Simulation summary

- tantalum scandium sulfide (TaScS₂) [No. 187]: PBEsol lowest zone-centre optic mode frequency (negative when imaginary) -65.21 cm-1
- Ca3PCl3 [Pm-3m]: PBEsol lowest zone-centre optic mode frequency (negative when imaginary) 67.92 cm-1, lattice thermal conductivity at 300 K, averaged over x, y and z 3.785 W/mK, average lattice thermal conductivity of the isotopically pure crystal at 300 K 3.844 W/mK
- tantalum niobium carbide (TaNbC₂) [No. 123]: MACE-MPA-0 (machine-learned potential) lowest zone-centre optic mode frequency (negative when imaginary) 139.9 cm-1
- half-Heusler RuZrSb: LDA lowest zone-centre optic mode frequency (negative when imaginary) 165.1 cm-1